Simulation summary

a free-standing (100) film of 8 cation layers cut from tetragonal (P42/nmc) ZrO2, indexed on a 3.6 × 3.6 × 5.2 Å cell, with 3 × (O replaced by NH) on each face per 37 Å² cell; one-shot HSE06 on r2SCAN+rVV10 orbitals and geometries (remark: not checked against measurements; it may have no barrier to the lower form; rough, as the bare film leaves this phase; only metastable); substitution energy relative to the clean slab, per O replaced by NH, with NH3 as reactant and H2O as by-product (negative if exothermic): 1.118 eV
slab model of the orthorhombic Pca21 Hf0.5Zr0.5O2 (001) surface (free-standing, 6 cation layers), polar axis c, Hf and Zr in alternate planes, with 1 × (O replaced by N on the positive face and H⁺ added on the negative face) per 26 Å² cell; LDA on r2SCAN+rVV10 geometries (remark: not checked against measurements; rough, as the bare film leaves this phase); energy change ΔE on adding charges to the faces of the bare film by uptake of NH3 and loss of H2O (per pair, negative when favoured): 2.022 eV
freestanding (111)-oriented film of cubic HfO2 (P-43m, 5 cation layers thick), each surface carrying 1 added HF per 44 Å²; one-shot HSE06 on r2SCAN+rVV10 orbitals and geometries (remark: not checked against measurements; the film left that phase as it relaxed, and what it became depends on the search; the bare film was held to its symmetry); energy of adsorption on the initially bare film, per HF (negative when energetically favoured): -2.396 eV